compound	case	functional	remark	initial-state Ga 1s core-level shift (CLS) from the mean Ga binding energy in the defect-free film [eV]	initial-state Ga 1s core-level binding energy shift relative to the same atom in the defect-free structure [eV]
amorphous InGaZnO4	Ga atom (bonded to 5 O; 3.38 Å from the defect) at interstitial H (charge +1; as a hydroxyl; nearest metals Ga at 2.5 Å, Zn at 2.6 Å, Zn at 2.7 Å, In at 2.7 Å and Zn at 3.1 Å)	DFT (r2SCAN)	not checked against measurements; a learned potential made the glass; without the cell's charged background, about 0.2 eV higher per unit of positive charge; with the core hole its sign may differ	0.02	0.14